Computed values

[HSE06 on r2SCAN geometries] a-InGaZnO4, Ga atom (bonded to 4 O; 3.95 Å from the defect) at an O vacancy (charge 0; the missing O was bonded to 3 In and 1 Zn; nearest metals Zn at 1.6 Å, In at 2.0 Å, In at 2.3 Å, In at 2.5 Å and Zn at 3.0 Å) (remark: such values missed their lab check; a learned potential made the glass): C_Q (e²qQ/h) of ⁷¹Ga = 12.4 MHz